Q: What does r2SCAN meta-GGA give for a free-standing (100) slab, 0.71 nm thick, of cobalt disilicide (Fm-3m, No. 225) (thickness 5 atomic layers, two Si-terminated surfaces, plus an ordered top-side N adlayer, areal density 7.1 at./nm²)?
A: The relaxed interlayer spacing (layers 1 and 2 from the top) is 1.142 Å, the relaxed interlayer spacing (layers 2 and 3 from the top) is 1.418 Å and the relaxed interlayer spacing (layers 3 and 4 from the top) is 1.295 Å.

Task: estimate the r2SCAN on r2SCAN+rVV10 geometries result for an O atom (in C3H11HfO6Ti; bonded to Ti and Hf; accepting an H bond from O) of the adsorbed product of the step Hf-O-H* + Ti(OMe)4 → Hf-O-Ti(OMe)3* + MeOH (earlier: HfCl4 binds at O-H and loses Cl as HCl, then H2O replaces the grafted group's Cl with OH, releasing HCl (three times)) on α-cristobalite SiO2(101) with 4.9 Q³ silanols/nm² (coverage = 0.61/nm2) (remark: the product may have lower forms).
Answer: Bader charge of O (ground state) -1.18 e, Bader charge of O (with the core hole, counting its charge) -0.72 e and adsorbate's gain of Bader electrons with the core hole (which overstates the charge transfer) 0.13

Q: What does r2SCAN+rVV10 give for Gd-doped polar orthorhombic HfO2 (Pca2₁) with Gd on 6.25% of cation sites and charge-compensating vacancies on 1.56% of O sites (film orientation (001), -1% biaxial strain, Hf30Gd2O63 simulation cell, one quasi-random structure) (remark: not checked against measurements)?
A: The lattice constant a is 5.198 Å, the lattice constant b is 4.986 Å and the lattice constant c is 5.110 Å.

Task: estimate the optB88-vdW//rev-vdW-DF2 result for an adlayer of PtCp on Pt(111) (1.29 nm² surface supercell) (remark: not checked against measurements).
Answer: mean formation energy per adsorbate (0.8 per nm², against Pt(s), CH4(g) and H2(g)) 5.03 eV, mean formation energy per adsorbate (3.1 per nm², against Pt(s), CH4(g) and H2(g)) 5.03 eV and mean formation energy per adsorbate (5.4 per nm², against Pt(s), CH4(g) and H2(g)) 5.97 eV

Task: estimate the HSE06 on r2SCAN geometries result for an O atom (bonded to 4 In; 3.96 Å from the defect) at interstitial H (charge -1; as H on metal; nearest metals In at 1.9 Å, In at 1.9 Å, In at 2.7 Å, In at 2.7 Å and In at 3.4 Å) in In2O3 (amorphous) (remark: such values missed their lab check; a learned potential made the glass; usually not the lowest form at this charge; includes a lasting rearrangement of the glass).
Answer: quadrupole coupling C_Q of ¹⁷O -2.27 MHz

Q: What does RPBE//r2SCAN+rVV10 give for the reaction Hf(CH3)2* + F* + CH4(g) → Hf(CH3)3* + HF(g) at a top Hf atom (originally bonded to 6 F) on amorphous-phase HfF4 (surface unit cell of 1.39 nm²) (remark: not checked against measurements; one site of one small amorphous model)?
A: The reaction energy of the ligand's uptake is 3.06 eV.

Q: What does LAK on r2SCAN geometries give for a Ga atom (bonded to 5 O; 3.63 Å from the defect) at interstitial H (charge -1; as a hydroxyl; nearest metals Ga at 2.4 Å, In at 2.6 Å, Ga at 2.7 Å, Zn at 2.8 Å and In at 3.3 Å) in InGaZnO4 (amorphous) (remark: such values missed their lab check; a learned potential made the glass; it may ionize in a larger cell; metals trap two of the electrons, and in HSE06 such forms are almost never as stable as charge +1)?
A: The quadrupole coupling C_Q of ⁷¹Ga is 18.1 MHz.

Task: estimate the optB88-vdW//rev-vdW-DF2 result for the surface reaction CH3C(C)C(CH)CH2(ads) + O(ads) → CH3C(C)C(C)CH2(ads) + OH(ads) on Ru(10-15) (remark: not checked against measurements).
Answer: reaction energy (each species adsorbed separately) -0.48 eV